Crystal & System & Theory & Length of the Si–Si bond to the leaving group [angstrom] & Silicon–oxygen distance in the new bond [angstrom] & Angle between the newly formed bond and the leaving-group bond [deg] \\
\hline
intermediate in the aqueous oxidation of the Si-Si bond of SiH3-SiH3 (a cluster model of silicon) by H2O2 & 3 further explicit waters, etchant at 1 mol/L, multistep oxidation; at this point: adduct & B3LYP-D4/C-PCM & 2.347 & 2.096 & 90 \\